Calculated properties

compound; case; theory; remark; result
B-Ta2O5; Sn dopant on a Ta site; HSE06; "the carriers may be the host's own; a charge may not be stable; the host's gap is unsure; not checked against measurements"; "trap level E_t − E_v (+/0) 0.60 eV; trap depth E_c − E_t (+/0) 4.15 eV"
ferroelectric orthorhombic (Pca2_1) ZrO2(001) sandwiched between WSi2(110) electrodes under short-circuit conditions; 8 cation planes thick, tetragonal WSi2 strained to fit the film, abrupt single-domain model, polarization counted from cubic fluorite; LDA on r²SCAN+rVV10 geometries; "not checked against measurements; the electrode is strained by up to 7.2%"; through-thickness electric field in the film (positive along P, negative against it) 5.7 MV/cm